Computed values

r²SCAN on HSE06 geometries predicts that Fe at an interstitial site in GaN (charge +3, spin 5/2, about C3v symmetry, nucleus: Ga with 4 N at 1.93 to 1.99 Å, 3.87 Å from the atom with the most spin, mean of 3 alike) (remark: the isotropic part lacks core polarization; in a test radical the isotropic part was over 25% off the all-electron value) has an isotropic ⁶⁹Ga hyperfine coupling a of -2.94 MHz and an axial ⁶⁹Ga hyperfine coupling b (A∥ = a + 2b) of 0.33 MHz. r²SCAN+rVV10 predicts that CF$_{2}$ adsorption on clean Ia-3 Y$_{2}$O$_{3}$(111) (coverage 0.52 per nm², intact) (remark: not checked against measurements; at best metastable, as a reacted form is lower in r2SCAN+rVV10) has an adsorption energy (negative if bound) of -2.34 eV. LAK on r²SCAN geometries gives an O atom (bonded to 1 Ga and 2 Zn at 1.83 to 2.02 Å) in amorphous InGaZnO4 (defect-free, quenched sample 8) (remark: such values missed their lab check; a learned potential made the glass) a quadrupole coupling C_Q of ¹⁷O of 4.93 MHz. PBE0-D3(BJ)//ωB97X-D3(BJ) predicts that the gas-phase electron-impact dissociative ionization e + SiCl$_{2}$(SH) → SiCl(SH)⁺ + Cl + 2e (remark: not checked against measurements) has a thermochemical threshold energy at 0 K of 11.90 eV.